{"compound": "Pt(111) (clean surface)", "system": "ordered monolayer of the alkyne C20H38 (R-C≡CH → RCC* + ½ H2, R = octadecyl)", "method": "rev-vdW-DF2", "remark": "not checked against measurements; a small difference, which magnifies errors; at one density or more, includes a rearrangement of the surface", "energy change per molecule added on taking the packing density from 3.75 to 4.28 per nm² (negative if energy is released) [eV]": -2.4, "energy change per molecule added on taking the packing density from 4.28 to 5.00 per nm² (negative if energy is released) [eV]": -2.4}
{"compound": "Ta(110) (clean surface)", "system": "ordered monolayer of the phosphonic acid C6H2F5O3P (R-PO(OH)2 → RPO3H* + ½ H2, R = pentafluorophenyl)", "method": "r2SCAN+rVV10 on rev-vdW-DF2 geometries", "remark": "not checked against measurements; a small difference, which magnifies errors", "energy change per molecule added on taking the packing density from 3.26 to 3.72 per nm² (negative if energy is released) [eV]": -0.5, "energy change per molecule added on taking the packing density from 3.72 to 4.35 per nm² (negative if energy is released) [eV]": -3.9}
{"compound": "hydroxylated monoclinic HfO2(-111) with terminal and bridging OH densities of 2.3 and 2.3 nm⁻² respectively", "system": "ordered monolayer of the silanetriol C18H40O3Si (O-H* + R-Si(OH)3 → O-Si(OH)2R* + H2O, R = octadecyl)", "method": "optB88-vdW on rev-vdW-DF2 geometries", "remark": "not checked against measurements; the silanes aren't cross-linked; a small difference, which magnifies errors; at one density or more, protons moved, so the layer isn't quite the equation's product; at one density or more, includes a rearrangement of the surface", "energy change per molecule added on taking the packing density from 2.29 to 4.58 per nm² (negative if energy is released) [eV]": -2.5}
{"compound": "unfunctionalized NiAl(110)", "system": "ordered monolayer of the phosphonic acid C11H23O3P (R-PO(OH)2 → RPO3H* + ½ H2, R = undec-10-enyl)", "method": "r2SCAN+rVV10 on rev-vdW-DF2 geometries", "remark": "not checked against measurements; a small difference, which magnifies errors", "energy change per molecule added on taking the packing density from 3.46 to 4.33 per nm² (negative if energy is released) [eV]": -3.7}
{"compound": "bare Ag(111)", "system": "ordered monolayer of the sulfonic acid C10H5F17O3S (R-SO3H → RSO3* + ½ H2, R = 1H,1H,2H,2H-perfluorodecyl)", "method": "optB88-vdW on rev-vdW-DF2 geometries", "remark": "not checked against measurements; a small difference, which magnifies errors", "energy change per molecule added on taking the packing density from 2.32 to 2.78 per nm² (negative if energy is released) [eV]": -2.8, "energy change per molecule added on taking the packing density from 2.78 to 3.47 per nm² (negative if energy is released) [eV]": -2.7}
{"compound": "Co(0001) (clean surface)", "system": "ordered monolayer of the alcohol C10H5F17O (R-OH → RO* + ½ H2, R = 1H,1H,2H,2H-perfluorodecyl)", "method": "optB88-vdW on rev-vdW-DF2 geometries", "remark": "not checked against measurements; a small difference, which magnifies errors", "energy change per molecule added on taking the packing density from 2.72 to 3.17 per nm² (negative if energy is released) [eV]": -2.7, "energy change per molecule added on taking the packing density from 3.17 to 3.81 per nm² (negative if energy is released) [eV]": -1.9}
{"compound": "Ni(111) (clean surface)", "system": "ordered monolayer of the carboxylic acid C13H10O2 (R-COOH → RCOO* + ½ H2, R = biphenyl-4-yl)", "method": "BEEF-vdW on rev-vdW-DF2 geometries", "remark": "not checked against measurements; a small difference, which magnifies errors", "energy change per molecule added on taking the packing density from 3.21 to 3.85 per nm² (negative if energy is released) [eV]": -1.7, "energy change per molecule added on taking the packing density from 3.85 to 4.81 per nm² (negative if energy is released) [eV]": -0.5}
{"compound": "uncovered (110) surface of GeO2 with the rutile structure", "system": "ordered monolayer of the amine C12H27N (R-NH2 → RNH2*, R = dodecyl)", "method": "rev-vdW-DF2", "remark": "not checked against measurements; sensitive to the slab's thickness; a small difference, which magnifies errors; at one density or more, not every molecule is bonded to the surface", "energy change per molecule added on taking the packing density from 3.74 to 4.20 per nm² (negative if energy is released) [eV]": -1.3}
{"compound": "bare Ru(0001)", "system": "ordered monolayer of the carboxylic acid C12H22O2 (R-COOH → RCOO* + ½ H2, R = undec-10-enyl)", "method": "BEEF-vdW on rev-vdW-DF2 geometries", "remark": "not checked against measurements; a small difference, which magnifies errors", "energy change per molecule added on taking the packing density from 3.97 to 4.54 per nm² (negative if energy is released) [eV]": -0.9, "energy change per molecule added on taking the packing density from 4.54 to 5.29 per nm² (negative if energy is released) [eV]": -2.3}
{"compound": "bare RuO2(110)", "system": "ordered monolayer of the amine C4H11N (R-NH2 → RNH2*, R = butyl)", "method": "r2SCAN+rVV10 on rev-vdW-DF2 geometries", "remark": "not checked against measurements; r2SCAN+rVV10's magnetism here may be an artefact; a small difference, which magnifies errors; at one density or more, without spin, though the layer may be magnetic", "energy change per molecule added on taking the packing density from 2.55 to 3.40 per nm² (negative if energy is released) [eV]": -1.5, "energy change per molecule added on taking the packing density from 3.40 to 5.10 per nm² (negative if energy is released) [eV]": -0.9}
{"compound": "bare rutile TiO2(110)", "system": "ordered monolayer of the phosphonic acid C12H11O3P (R-PO(OH)2 → RPO3H* + H*, R = biphenyl-4-yl, H* on a surface anion)", "method": "BEEF-vdW on rev-vdW-DF2 geometries", "remark": "not checked against measurements; sensitive to the slab's thickness; a small difference, which magnifies errors; at one density or more, protons moved, so the layer isn't quite the equation's product", "energy change per molecule added on taking the packing density from 2.61 to 3.49 per nm² (negative if energy is released) [eV]": -1.7}
{"compound": "unfunctionalized GaN(10-10)", "system": "ordered monolayer of the sulfonic acid C12H26O3S (R-SO3H → RSO3* + H*, R = dodecyl, H* on a surface anion)", "method": "BEEF-vdW on rev-vdW-DF2 geometries", "remark": "not checked against measurements; a small difference, which magnifies errors", "energy change per molecule added on taking the packing density from 2.43 to 3.04 per nm² (negative if energy is released) [eV]": -4.8, "energy change per molecule added on taking the packing density from 3.04 to 4.06 per nm² (negative if energy is released) [eV]": -2.3}
{"compound": "W(110) (clean surface)", "system": "ordered monolayer of the carboxylic acid C7H5F9O2 (R-COOH → RCOO* + ½ H2, R = 1H,1H,2H,2H-perfluorohexyl)", "method": "r2SCAN+rVV10 on rev-vdW-DF2 geometries", "remark": "not checked against measurements; a small difference, which magnifies errors; at one density or more, a carboxylate has bent over, and binds through its carbon too", "energy change per molecule added on taking the packing density from 2.36 to 2.83 per nm² (negative if energy is released) [eV]": -1.9, "energy change per molecule added on taking the packing density from 2.83 to 3.54 per nm² (negative if energy is released) [eV]": -3.3}
{"compound": "Cu(100) (clean surface)", "system": "ordered monolayer of the amine C6H7N (R-NH2 → RNH2*, R = phenyl)", "method": "optB88-vdW on rev-vdW-DF2 geometries", "remark": "not checked against measurements; a small difference, which magnifies errors; at one density or more, not every molecule is bonded to the surface", "energy change per molecule added on taking the packing density from 3.94 to 4.51 per nm² (negative if energy is released) [eV]": -1.1, "energy change per molecule added on taking the packing density from 4.51 to 5.26 per nm² (negative if energy is released) [eV]": -0.3}
{"compound": "bare CoSi2(111), ending in a Si-Co-Si trilayer", "system": "ordered monolayer of the thiol C12H26S (R-SH → RS* + ½ H2, R = dodecyl)", "method": "BEEF-vdW on rev-vdW-DF2 geometries", "remark": "not checked against measurements; a small difference, which magnifies errors", "energy change per molecule added on taking the packing density from 3.28 to 4.10 per nm² (negative if energy is released) [eV]": -0.8, "energy change per molecule added on taking the packing density from 4.10 to 5.47 per nm² (negative if energy is released) [eV]": 3.4}
{"compound": "Ir(111) (clean surface)", "system": "ordered monolayer of the carboxylic acid C8H8O2 (R-COOH → RCOO* + ½ H2, R = benzyl)", "method": "optB88-vdW on rev-vdW-DF2 geometries", "remark": "not checked against measurements; a thicker slab probably binds a little more strongly; a small difference, which magnifies errors", "energy change per molecule added on taking the packing density from 3.93 to 4.49 per nm² (negative if energy is released) [eV]": 0.1, "energy change per molecule added on taking the packing density from 4.49 to 5.24 per nm² (negative if energy is released) [eV]": -0.3}